Simulation summary

Calculations on Tb3Ni6Al2 (space group No. 229) with r2SCAN yield a volume-normalised absorption cross-section of a small spherical particle in water over 400–700 nm of 18 μm²/μm³ and a volume-normalised absorption cross-section of a small spherical particle in water over 700–1350 nm of 4.4 μm²/μm³.
With r2SCAN, we obtain for CoIn4 (space group No. 229) a perceptual lightness L* of 82, an a* value of -4, a CIELAB b* (+ yellow, − blue) of -6 and a C* (CIELAB color) of 7.
Calculations on ScHf4Zr4 (space group No. 139) with r2SCAN yield a perceptual lightness L* of 78, an a* value of 2, a CIELAB b* (+ yellow, − blue) of 4 and a C* (CIELAB color) of 5.
Calculations on Ba2Pt4AgAs3 (space group P-4m2) with r2SCAN yield an orbital-resolved DOS at E_F for Ba 5d (eV⁻¹ per Ba atom) of 0.36, an orbital-resolved DOS at E_F for Pt 5d (eV⁻¹ per Pt atom) of 0.41, an orbital-resolved DOS at E_F for Ag 4d (eV⁻¹ per Ag atom) of 0.062, an orbital-resolved DOS at E_F for As 4s (eV⁻¹ per As atom) of 0.047 and an orbital-resolved DOS at E_F for As 4p (eV⁻¹ per As atom) of 0.46.
With r2SCAN+rVV10, we obtain for BaPdTe (space group No. 109) a G of 25.4 GPa, a tensile modulus of 66.7 GPa, a Poisson's ratio σ of 0.31, a theoretical density of 7.08 g/cc, a bulk modulus −V(∂P/∂V) of 58.8 GPa and a Ranganathan–Ostoja-Starzewski anisotropy index of 0.13.
Calculations on YPt2In2 (space group P4/nmm) with r2SCAN yield an ε″ (interband, 0.5 eV) of 61, an ε″ (interband, 0.75 eV) of 54, an ε″ (interband, 1 eV) of 35, an ε″ (interband, 1.25 eV) of 30, an ε″ (interband, 1.5 eV) of 26 and an ε″ (interband, 2 eV) of 12.
With r2SCAN with spin–orbit coupling, we obtain for Cs2Ni3S4 (space group No. 69) a valence-band spin splitting of 0.00 meV, a k-linear spin-splitting coefficient of the valence band of 0.00 eV Å, a conduction-band spin splitting of 0.00 meV and a coefficient α of the linear-in-k spin splitting in the conduction band of 0.00 eV Å.
With r2SCAN, we obtain for Pd2Cu5Al (space group No. 55) a perceptual lightness L* of 83, an a* value of 2, a CIELAB b* (+ yellow, − blue) of 6 and a C* (CIELAB color) of 7.
With r2SCAN, we obtain for Y4FeSn (space group No. 2) an average net Bader charge per Y atom of 1.16 e, an average net Bader charge per Fe atom of -2.28 e and an average net Bader charge per Sn atom of -2.34 e.
With r2SCAN, we obtain for Hf3CoIrCuAl3 (space group P-6) a shortest Cu–Al bond length of 2.47 Å, a shortest Hf–Co bond length of 2.67 Å and a shortest Ir–Al bond length of 2.68 Å.
With r2SCAN+rVV10, we obtain for Eu5In2Sb6 (space group No. 55) a mean Bader atomic volume of europium of 22.0 Å^3, a mean Bader atomic volume of indium of 25.5 Å^3 and a mean Bader atomic volume of antimony of 41.5 Å^3.
Calculations on Fr2CuBrCl3 (space group I4mm) with r2SCAN+rVV10 yield a plasma frequency ω_p of 1.41 eV, a square root of the mean-square Fermi velocity of 4.51 ×10⁵ m/s, a resistivity–mean free path product (ρλ) of 112 ×10⁻¹⁶ Ω m², a smallest intraband plasma frequency of 0.14 eV, a max. plasma freq. of 1.73 eV and a ρ_0λ along the best axis of 74.8 ×10⁻¹⁶ Ω m².
With r2SCAN, we obtain for Zr2TiPt (space group No. 123) a R at λ = 450 nm of 48 %, a R at λ = 550 nm of 57 %, a R at λ = 633 nm of 64 % and a R at λ = 650 nm of 64 %.
With r2SCAN+rVV10, we obtain for SrSn3Se4 (space group No. 65) an ε′(633 nm) of 16 and an imaginary part of the dielectric function at 633 nm of 15.
With r2SCAN+rVV10, we obtain for C6H6CdN8O4 (space group No. 15) an energy above the hull (EAH) of 278 meV atom⁻¹, a cohesive energy of 4.72 eV atom⁻¹ and a theoretical density of 2.31 g/cc.
Calculations on YCo3B2 (space group No. 191) with r2SCAN yield a V_zz at the B nucleus of -0.22 ×10²¹ V/m², an EFG asymmetry parameter η at the B site of 0.15, a B quadrupolar coupling constant C_Q (absolute value) of 0.216 MHz and a frequency of the uppermost B NQR line of 0.109 MHz.
With r2SCAN+rVV10, we obtain for Cd3AsI2Br (space group No. 6) a shortest Cd–As bond length of 2.54 Å, a shortest Cd–Br bond length of 2.64 Å and a shortest Cd–I bond length of 2.93 Å.
With r2SCAN, we obtain for HfZr2Ni4Ge4 (space group No. 71) an ε′(633 nm) of 5.9 and an imaginary part of the dielectric function at 633 nm of 21.
Calculations on Ra2AgIO6 (space group Fm-3m) with r2SCAN yield an energy above the hull (EAH) of 0.0 meV atom⁻¹, a cohesive energy of 4.02 eV atom⁻¹, a theoretical density of 8.23 g/cc and an E_form (SOC) of -1.593 eV atom⁻¹.
Calculations on La2PtSn3 (space group No. 25) with r2SCAN yield an ε″ (interband, 0.5 eV) of 44, an ε″ (interband, 0.75 eV) of 36, an ε″ (interband, 1 eV) of 30, an ε″ (interband, 1.25 eV) of 31, an ε″ (interband, 1.5 eV) of 24 and an ε″ (interband, 2 eV) of 19.
With r2SCAN, we obtain for Ca3Hf2TiAs6 (space group No. 12) a normalized first moment of the occupied As 4p projected density of states about E_F of -2.59 eV.
Calculations on La2MgNi16 (space group No. 160) with r2SCAN yield an electron occupation of the 5d subshell per lanthanum atom of 2.5, a normalized first moment of the occupied La 5d projected density of states about E_F of -2.90 eV, an electron occupation of the 4f subshell per lanthanum atom of 0.3, a normalized first moment of the occupied La 4f projected density of states about E_F of -1.86 eV, an electron occupation of the 3d subshell per nickel atom of 8.8 and a normalized first moment of the occupied Ni 3d projected density of states about E_F of -2.01 eV.
Calculations on Sn3Sb (space group No. 44) with r2SCAN+rVV10 yield a shortest Sn–Sb bond length of 3.03 Å and a shortest Sn–Sn bond length of 3.05 Å.
With r2SCAN, we obtain for FeRh3Ga2 (space group No. 164) a logarithmic volume derivative of the magnetic moment of 0.35 and a bulk modulus −V(∂P/∂V) of 215 GPa.